DFT results

HISS+SOC gives the (11$\bar{2}$0) surface of CaLa$_{2}$ZrO$_{6}$ (R$\bar{3}$, No. 148) (11.9 Å film) a theoretical energy band gap of 5.4 eV.
HSE06 hybrid DFT predicts that the (10$\bar{1}$0) surface of Ti$_{2}$NiAl$_{3}$ (P6$_{3}$/mmc, No. 194) (4.4 Å film) has a theoretical energy band gap of 0.0 eV.
DD-RSH-CAM predicts that ordered In$_{0.25}$Al$_{0.75}$As$_{0.75}$P$_{0.25}$ (Pm, No. 6) has a theoretical energy band gap of 1.9 eV.
HSE06 hybrid DFT gives Sr$_{2}$TiSnO$_{6}$ (Fm$\bar{3}$m, No. 225) a theoretical energy band gap of 4.8 eV.
GW (G0W0 from r2SCAN) predicts that the (11-20) surface of CuInS2 (R3m) (3.9 Å film) has a theoretical energy band gap of 3.2 eV. In the lab, bulk CuInS2 (chalcopyrite, I-42d) shows a band gap of 1.5 eV (298 K).
HISS gives PbGe$_{3}$STe$_{3}$ (Cm, No. 8) a theoretical energy band gap of 0.8 eV.
HSE06 hybrid DFT gives the (10$\bar{1}$0) surface of PdNiSn$_{2}$ (P$\bar{3}$m1, No. 164) (13.9 Å film) a theoretical energy band gap of 0.0 eV.
DFT-LDA predicts that a thin film exposing the (10$\bar{1}$0) face of CaSn$_{2}$ (about 12 Å thick, with Pb for the outermost Sn) has a theoretical energy band gap of 0.0 eV.
HSE12s predicts that the (11-20) surface of VHfNbC3 (P3m1) (4.7 Å film) has a theoretical energy band gap of 0.0 eV.
r2SCAN meta-GGA predicts that LaY2In3Se6 (C2/m) has a theoretical energy band gap of 1.2 eV.
vdW-DF2 predicts that the (110) surface of Y$_{3}$Zn$_{2}$Si$_{4}$ (C2/m, No. 12) (11.3 Å film) has a theoretical energy band gap of 0.0 eV.
HSEsol gives the (110) surface of Hf4MoPd (P4/mmm) (11.7 Å film) a theoretical energy band gap of 0.0 eV.
HISS gives the (100) surface of Ag$_{2}$TlAsS$_{4}$ (I222, No. 23) (10.0 Å film) (remark: doubtful: the cells may differ in a second way, such as a distortion that only some of them made, so their differences needn't come from the stated change) a theoretical energy band gap of 2.4 eV.
DFT-LDA gives BaS2O (Aea2) a theoretical energy band gap of 1.0 eV.
HSE12s gives the (100) surface of Ti3CN2 (P4/nmm) (6.0 Å film) a theoretical energy band gap of 0.0 eV.
HSE12 gives the (110) surface of YScAgCu (F$\bar{4}$3m, No. 216) (9.7 Å film) a theoretical energy band gap of 0.0 eV.
HSE06 hybrid DFT gives the (100) surface of Cs$_{2}$MgSnTe$_{4}$ (I$\bar{4}$2m, No. 121) (9.0 Å film) a theoretical energy band gap of 2.4 eV.
HSE12 gives the (001) surface of SrBiAs (Cmcm) (10.8 Å film) a theoretical energy band gap of 0.0 eV.
HSE06 hybrid DFT predicts that NaMg$_{2}$InSe$_{4}$ (Ama2, No. 40) has a theoretical energy band gap of 2.0 eV.
HSE06 hybrid DFT predicts that a thin film exposing the (100) face of Pt$_{2}$Al (about 11 Å thick, with Ir for the outermost Pt) has a theoretical energy band gap of 0.0 eV.
r2SCAN meta-GGA predicts that Ca$_{2}$AlCrF$_{10}$ (P$\bar{1}$, No. 2) has a theoretical energy band gap of 3.0 eV.
r2SCAN meta-GGA gives TiVWFe$_{5}$Co$_{4}$ (P1, No. 1) (remark: doubtful) a theoretical energy band gap of 0.0 eV.
TASK gives the (100) surface of SrCaSb (I4/mmm) (4.8 Å film) a theoretical energy band gap of 0.9 eV.
DFT (PBEsol) predicts that monoclinic ULi2Br6 (C2/m) (remark: doubtful: the gap is so narrow that the bands may be crossed or inverted) has a theoretical energy band gap of 0.1 eV.
HISS predicts that Mg2NiO3 (P-3m1) has a theoretical energy band gap of 6.3 eV.
HISS gives the (010) surface of CoCuInBi (Pmc2$_{1}$, No. 26) (5.5 Å film) a theoretical energy band gap of 0.0 eV.
HSE06 hybrid DFT gives EuIn$_{2}$ (Imma, No. 74) a theoretical energy band gap of 0.0 eV.
DFT (PBEsol) gives the (101) surface of BaPd$_{2}$Au$_{4}$ (I4/mmm, No. 139) (12.9 Å film) a theoretical energy band gap of 0.0 eV.
HSE06 hybrid DFT gives a thin film exposing the (001) face of Pb$_{3}$S$_{2}$Br$_{2}$ (about 8 Å thick (on the ordered crystal's own axes)) a theoretical energy band gap of 2.4 eV.
HSE06+D3(BJ) gives a two-dimensional structure of NpSeO$_{5}$ (P2$_{1}$/m, No. 11) (2 layers) (remark: doubtful: the result may owe much to the strain of another method's geometry) a theoretical energy band gap of 3.3 eV.
HSE06 hybrid DFT predicts that Li$_{5}$ReN$_{4}$ (Pmmn, No. 59) (remark: doubtful) has a theoretical energy band gap of 1.3 eV.
HSE12s gives the (010) surface of In$_{2}$B$_{2}$PAs$_{3}$ (Cm, No. 8) (9.3 Å film) a theoretical energy band gap of 0.8 eV.